Computed values

transition-state theory on r2SCAN+rVV10 (no better than guessing on published processes) gives the initial uptake of SiCl4 with no inhibitor on bare Si(100)-p(2x2) slab with buckled dimers compared with an amorphous SiO₂ slab terminated by 4.1 OH per nm² (precursor at 10 Pa) (remark: this method missed its lab check on sticking probabilities; first steps on ideal surfaces, not a film's selectivity; one patch of a glass that a learned potential made; the reference surface relaxed to a lower form; the slab has a lower form; this approach missed its lab check on selectivity; uptake on bare Si may be too low) a log10 of the uptake rate on bare Si over that on SiO2 (400 °C) of 5.2, a log10 of the uptake rate on bare Si over that on SiO2 (500 °C) of 4.8 and a log10 of the uptake rate on bare Si over that on SiO2 (600 °C) of 4.3.